Computed values

compound; space group; system; functional; result
reidite (ZrSiO4); I41/a; hafnium on the zirconium site (Hf_Zr), 1 of 4 replaced; GGA-PBEsol; "lattice parameter along the a axis 4.731 Å; c-axis length 10.45 Å; mean distance between the dopant and its 8 nearest neighbours 2.187 Å; change in cell volume per atom -0.305 %"
Sn2S3Se; -; antimony on the tin site (Sb_Sn) (next to 5 S and 1 Se) in a sheet, 1 of 12 replaced; GGA-PBEsol; "lattice parameter along the a axis 3.697 Å; b lattice parameter 12.75 Å; thickness t measured between outermost atomic centres 3.307 Å; mean distance between the dopant and its 6 nearest neighbours 2.639 Å; per-atom area change ΔA/A_0 0.231 %"
cubic TaPb2FeO6; Fm-3m; calcium on the iron site (Ca_Fe), 1 of 4 replaced; GGA-PBEsol; "lattice parameter along the a axis 8.042 Å; mean distance between the dopant and its 6 nearest neighbours 2.124 Å; change in cell volume per atom 2.437 %"
triclinic SnMg4GeSi2N8; P1; boron on the silicon site (B_Si) (site 1 of 2), 1 of 4 replaced; r²SCAN; "lattice parameter along the a axis 5.108 Å; b lattice parameter 5.466 Å; c-axis length 6.558 Å; mean distance between the dopant and its 4 nearest neighbours 1.619 Å; change in cell volume per atom -1.746 %"